Simulation summary

## Ca2BaS3 in Immm
LDA results
softest optical mode frequency at q = 0 (negative if unstable): 90.39 cm^-1

## Li2MgSiTe4 in I-42m
r²SCAN results
softest optical mode frequency at q = 0 (negative if unstable): 51.05 cm^-1
average high-frequency dielectric constant: 5.612
zero-frequency electronic refractive index (directional average): 2.369

## TaHfGe4 in C2/m
PET-OMat-S (machine-learned potential) results
softest optical mode frequency at q = 0 (negative if unstable): 89.78 cm^-1

## Zn5S2SeTe2 in R3m, uniaxial [1-100] strain of +1.5%
HSE06 results
softest optical mode frequency at q = 0 (negative if unstable): 34.87 cm^-1

## ZnCd3S2Te2 in P3m1, under 3 GPa pressure
r²SCAN results
softest optical mode frequency at q = 0 (negative if unstable): 19.08 cm^-1

## MoPd3 in I4/mmm
GGA-PBEsol results
softest optical mode frequency at q = 0 (negative if unstable): 145.2 cm^-1

## AlGa2BP4 in P3m1, under biaxial strain of +1.5% in the (10-10) plane
HSE06 results
softest optical mode frequency at q = 0 (negative if unstable): 74.96 cm^-1

## AlCo2FeC in P4/mmm
MACE-MPA-0 (machine-learned potential) results
softest optical mode frequency at q = 0 (negative if unstable): 121.8 cm^-1

## VMgCaI6 in P312, under biaxial strain of +1% in the (0001) plane
rVV10 results
softest optical mode frequency at q = 0 (negative if unstable): 42.43 cm^-1

## zeta′-SnAu5, under 20 GPa pressure
HSE06 results
softest optical mode frequency at q = 0 (negative if unstable): 53.97 cm^-1

## SnRh2Ba in R-3m
r²SCAN results
softest optical mode frequency at q = 0 (negative if unstable): 55.80 cm^-1
ρab (phonon-limited, 300 K): 27.07 μΩ-cm
phonon-limited resistivity along the c axis at 300 K: 468.8 μΩ-cm
electron-phonon interaction constant lambda: 0.693
conduction-electron mean free path at 300 K: 4.257 nm

## NiIr2ScB in P4/mmm
GGA-PBEsol results
softest optical mode frequency at q = 0 (negative if unstable): 85.63 cm^-1

## Cu2LiSi in Fm-3m, under 20 GPa pressure
LDA results
softest optical mode frequency at q = 0 (negative if unstable): 195.0 cm^-1

## NbMoSeTe3 in P3m1, +1.5% biaxial strain in the (0001) plane
rVV10 results
softest optical mode frequency at q = 0 (negative if unstable): 20.46 cm^-1

## In6P3AsSb2 in P3m1
GGA-PBEsol results
softest optical mode frequency at q = 0 (negative if unstable): 24.51 cm^-1

## InGa2B2Bi5 in R3m
PET-MAD-S 1.6 (machine-learned potential) results
softest optical mode frequency at q = 0 (negative if unstable): 26.49 cm^-1

## AlKS2 in P-4m2
r²SCAN results
softest optical mode frequency at q = 0 (negative if unstable): 81.29 cm^-1

## Zn2Mg2S3Te in Amm2, under 2 GPa pressure
GGA-PBEsol results
softest optical mode frequency at q = 0 (negative if unstable): 41.02 cm^-1

## Hg2Mg2SSe3 in P3m1, keeping the Cd2Hg2SSe3 lattice
LDA+SOC results
softest optical mode frequency at q = 0 (negative if unstable): 22.91 cm^-1

## InAuSe2 in R3m
vdW-DF-cx results
softest optical mode frequency at q = 0 (negative if unstable): 37.07 cm^-1

## γ-CuTi-type AgTi
HISS results
softest optical mode frequency at q = 0 (negative if unstable): 90.54 cm^-1

## MnNi7 in Fm-3m, -1.5% biaxial strain in the (001) plane
HSE06 results
remark: doubtful: the cells may be in different spin or electronic states, so their differences needn't come from the stated change
softest optical mode frequency at q = 0 (negative if unstable): 131.5 cm^-1

## AlGa7Te8 in P3m1, keeping the Ga7AlSe8 lattice
r2SCAN+D3(BJ) results
softest optical mode frequency at q = 0 (negative if unstable): 20.74 cm^-1

## NiCo3AgNb in R3m, +1.5% (0001) biaxial strain, out-of-plane dimension fixed
GGA-PBEsol results
softest optical mode frequency at q = 0 (negative if unstable): 124.1 cm^-1